Calculated properties

Ge<sub>2</sub>Sb<sub>2</sub>S<sub>5</sub> [P-3m1] / MS2 (remark: doubtful: it includes the strain energy of another functional's geometry) / formation energy per atom: -0.22 eV/atom